Calculated properties

According to ωB97X-D3(BJ), the transition state of the gas-phase ligand metathesis of Si(OCH3)4 with Zn(C2H5)2 yielding Si(CH2CH3)(OCH3)3 and Zn(C2H5)(CH3O) (singlet pathway) has a Si-O distance (breaking bond) of 1.69 Å, a Si-O Mayer bond order (breaking bond) of 0.92, a Zn-C distance (breaking bond) of 2.10 Å, a Zn-C Mayer bond order (breaking bond) of 0.54, a Si-C distance (forming bond) of 2.30 Å and a Si-C Mayer bond order (forming bond) of 0.61. According to DD-PBE0, one H atom captured in an O vacancy in a-InAlZnO_x (In:Al:Zn = 3:1:2) (site-averaged) (remark: a learned potential made the glass; not checked against measurements; some of its traps are shallow in r2SCAN, and may ionise in a larger cell; at some sites another trap is over 1 eV lower) has a transition level below conduction band (+1/-1) of -0.24 eV and a transition level below conduction band (+1/-1, after any downhill hop at each charge) of -0.42 eV. At the r2SCAN level, a Ga atom (bonded to 4 O; 3.89 Å from the defect) at interstitial H (charge -1; as H on metal; nearest metals Ga at 1.5 Å, Ga at 2.6 Å, Ga at 2.6 Å, In at 2.9 Å and Zn at 3.2 Å) in a-In–Ga–Zn–O with cation ratio In:Ga:Zn = 1:4:1 (remark: not checked against measurements; a learned potential made the glass; usually not the lowest form at this charge; includes a lasting rearrangement of the glass; without the cell's charged background, about 0.2 eV higher per unit of positive charge; with the core hole its sign may differ) shows an initial-state Ga 1s binding-energy shift (relative to its element's mean in the defect-free film) of -0.08 eV and an initial-state Ga 1s binding-energy shift (relative to the same atom without the defect) of -0.05 eV. According to rev-vdW-DF2, the surface reaction HCOOH_ads → HCOO_ads + H_ads on Ir(111) with 7.8 × 10¹⁴ cm⁻² of preadsorbed CO (surface cell area 1.03 nm²) (remark: the layer rearranges into a higher form than its reference, and a lower one may exist) has a O-H distance in the transition state (breaking bond) of 1.51 Å, a magnitude of the transition state's imaginary frequency (rigid slab) of 369 cm-1, a net Bader charge on the adsorbate in the transition state of -0.31 e and a zero-point correction to the forward barrier of -0.17 eV.